First-principles data

Q: What does rev-vdW-DF2 give for hexagonal Bi2InRh3 (space group P-6, #174)?
A: The density is 11.17 g/cm³ and the states at Fermi level is 0.545 per eV per atom.

Q: What does r²SCAN+U give for monoclinic Al2MnNiAg4O8 (space group P2/m, #10)?
A: The density is 6.63 g/cm³ and the energy above competing phases is 6 meV/atom.

Task: estimate the r²SCAN+rVV10 result for Ba3TeO6 (space group I41/a).
Answer: density 6.48 g/cm³, energy above competing phases -142 meV/atom and cohesive energy 5.21 eV/atom

Task: estimate the r²SCAN result for tetragonal SbBO4 (space group I4_1/amd, #141).
Answer: density 6.06 g/cm³, energy above competing phases 91 meV/atom and cohesive energy 5.14 eV/atom

Task: estimate the rev-vdW-DF2 result for orthorhombic oxygen difluoride (space group Aea2, #41).
Answer: density 1.87 g/cm³ and energy above competing phases 116 meV/atom

Q: What does r²SCAN+rVV10 give for NaTlCl2 (space group R-3m)?
A: The density is 4.69 g/cm³, the energy above competing phases is 34 meV/atom and the cohesive energy is 3.17 eV/atom.

When CuCl2 (C2/m) is measured, the density is 3.39 g/cm³ (293 to 298 K) and the cohesive energy is 2.85 eV per atom (heats of formation).
Q: What does r²SCAN+rVV10 give for orthorhombic copper dichloride (space group Pbam, #55)?
A: The density is 3.45 g/cm³, the energy above competing phases is 18 meV/atom and the cohesive energy is 3.04 eV/atom.

Q: What does r²SCAN give for InTaSe2 (space group P-6m2)?
A: The density is 7.89 g/cm³, the energy above competing phases is -13 meV/atom, the cohesive energy is 4.60 eV/atom and the states at Fermi level is 0.39 per eV per atom.

Task: estimate the r²SCAN result for tetragonal AlGaTeO6 (space group P4_2nm, #102).
Answer: density 5.92 g/cm³, energy above competing phases 3 meV/atom and cohesive energy 4.88 eV/atom

Q: What does r²SCAN give for BeSiS3 (space group P42/mcm)?
A: The density is 2.38 g/cm³, the energy above competing phases is 47 meV/atom and the cohesive energy is 4.36 eV/atom.

Q: What does rev-vdW-DF2 give for orthorhombic Na2N (space group Fmm2, #42)?
A: The density is 1.40 g/cm³, the energy above competing phases is 60 meV/atom and the states at Fermi level is 0.49 per eV per atom.

Q: What does r²SCAN give for orthorhombic TaAg2CsTe4 (space group Ama2, #40)?
A: The density is 5.78 g/cm³, the energy above competing phases is -10 meV/atom and the cohesive energy is 3.50 eV/atom.